Simulation summary

Sr3GeO5 (P4/ncc), electron carriers | HSE06 + spin-orbit coupling | Seebeck coefficient at 600 K and a carrier concentration of 1e+18 cm⁻³: -464 μV/K | Seebeck coefficient at 600 K and a carrier concentration of 1e+19 cm⁻³: -270 μV/K | Seebeck coefficient at 600 K and a carrier concentration of 1e+20 cm⁻³: -104 μV/K
lithium yttrium double tungstate (P2/c), hole carriers | HSE06 + spin-orbit coupling | Seebeck coefficient at 600 K and a carrier concentration of 1e+18 cm⁻³: 763 μV/K | Seebeck coefficient at 600 K and a carrier concentration of 1e+19 cm⁻³: 565 μV/K | Seebeck coefficient at 600 K and a carrier concentration of 1e+20 cm⁻³: 368 μV/K | Seebeck coefficient at 600 K and a carrier concentration of 1e+21 cm⁻³: 181 μV/K